r2SCAN meta-GGA predicts that an O atom (bonded to 3 In and 1 Zn; 3.86 Å from the defect) at interstitial H (charge -1; as a hydroxyl; nearest metals In at 2.6 Å, Ga at 2.6 Å, Ga at 3.1 Å, In at 3.3 Å and Ga at 3.4 Å) in low-density a-InGaZnO$_4$ model with ρ = 5.53 g·cm⁻³ (remark: not checked against measurements; a learned potential made the glass; metals trap two of the electrons, and in HSE06 such forms are almost never as stable as charge +1; without the cell's charged background, about 0.2 eV higher per unit of positive charge; with the core hole its sign may differ) has an initial-state chemical shift of the O 1s binding energy from its mean in the defect-free film of 0.17 eV and an initial-state contribution to the O 1s binding energy shift, referenced to the same atom with no defect present of 0.12 eV.